DFT results

With HSE06 ΔSCF on r2SCAN+rVV10 geometries, we obtain for a surface O atom (bonded to H and 2 Hf; donating an H bond to S; 0.1 Å above the adsorbate-free surface's top heavy atom) beside reacted H2S (split into SH (on Hf) and H (on O)) on clean (001)-oriented monoclinic HfO$_2$ surface (at a coverage of 0.95/nm²) (remark: its lab check passed, but had no case like this; the surface is metastable, as it has a lower form; other products may be lower) an O 1s core-electron binding energy (CEBE) from the adsorbate-free substrate's vacuum level on a scale anchored to one measured line of 537.39 eV and a ΔE$_B$(O 1s) relative to the substrate line of 1.35 eV.
With r2SCAN ΔSCF on r2SCAN+rVV10 geometries, we obtain for a surface O atom (bonded to 2 Al, and to Hf of the adsorbate; accepting an H bond from O; level with the adsorbate-free surface's top heavy atom) beside the adsorbed product of the step O-H* + Hf(NEtMe)4 → O-Hf(NEtMe)3* + HNEtMe on hydroxylated α-Al2O3(0001), with 15.3 bridging OH per nm² (coverage 0.73 per nm²) (remark: its lab check passed, but had no case like this; the product may have lower forms) an O 1s core-electron binding energy (CEBE) from the adsorbate-free substrate's vacuum level on a scale anchored to one measured line of 533.32 eV, a ΔE$_B$(O 1s) relative to the substrate line of -0.92 eV, an initial-state component of the O 1s binding energy shift with respect to the substrate line of -0.77 eV and a screening component of the substrate-referenced oxygen 1s binding-energy shift of -0.15 eV.
With PBEsol ΔSCF on r2SCAN+rVV10 geometries, we obtain for an O atom (in a molecule with no bond to the surface; bonded to C and Si; accepting an H bond from O) of intact adsorbed SiMe3(OMe) on amorphous SiO2 with 4.1 OH per nm² (coverage 0.69 per nm²) (remark: its lab check passed, but had no case like this; one small patch, and a learned potential made the glass; the surface is metastable, as it has a lower form) an O 1s core-electron binding energy (CEBE) from the adsorbate-free substrate's vacuum level on a scale anchored to one measured line of 537.74 eV and a ΔE$_B$(O 1s) relative to the substrate line of -0.42 eV.
With PBEsol ΔSCF on r2SCAN+rVV10 geometries, we obtain for a surface O atom (bonded to 3 Zn, and to Hf of the adsorbate; 1.0 Å below the adsorbate-free surface's top heavy atom; one of 2 alike) beside the adsorbed product of the step HfCl3* → HfCl2* + Cl* (earlier: HfCl4 dissociates at its bond to Cl) on bare wurtzite ZnO(10$\bar{1}$0) surface (at a coverage of 0.75/nm²) (remark: its lab check passed, but had no case like this; the product may have lower forms) an O 1s core-electron binding energy (CEBE) from the adsorbate-free substrate's vacuum level on a scale anchored to one measured line of 535.89 eV and a ΔE$_B$(O 1s) relative to the substrate line of 0.27 eV.